Computed values

r2SCAN predicts that α-vanadium(IV) oxide sulfate in P4/n, No. 85 (remark: the magnetic order is undecided) has a magnetic moment of 0.1 μB/atom.
r2SCAN+rVV10 predicts that RbAlTiO4 (rubidium aluminum titanium oxide) in P-1, No. 2 has a magnetic moment of 0.0 μB/atom.
r2SCAN+D4 gives Bi1 Cd1 Cl1 O2 in P21/m, No. 11 a magnetic moment of 0.0 μB/atom.
r2SCAN gives Cu3 Hf4 Ir2 Sc1 Sn5 in C2, No. 5 a magnetic moment of 0.0 μB/atom.
rev-vdW-DF2 predicts that indium monoxide (InO) in I4/mmm, No. 139 has a magnetic moment of 0.0 μB/atom.
r2SCAN predicts that intermetallic MnPd5Cd4 in P2/m, No. 10 has a magnetic moment of 0.0 μB/atom.
r2SCAN predicts that C1 N3 Ti5 in R3, No. 146 has a magnetic moment of 0.0 μB/atom.
vdW-DF3-opt2 gives F2 Ga1 H2 N1 in Cc, No. 9 a magnetic moment of 0.0 μB/atom.